First-principles data

Formula & System & Theory & Remark & E_bind (> 0 if bound) relative to interstitial F 6.3 Å into amorphous InGaZnO4, E_F at VBM (a-InGaZnO4) [eV] & F binding energy relative to interstitial F 6.3 Å into a-InGaZnO4, positive if bound, E_F at midgap of a-InGaZnO4 [eV] \\
\hline
O-deficient site (V_O) with added F close to the a-Al2O3/a-InGaZnO4 interface & 6.6 Å into the amorphous InGaZnO4 from interface 2 & DFT (r2SCAN) & one site in one model; a lower structure may be missing; not checked against measurements & 0.53 & 1.31 \\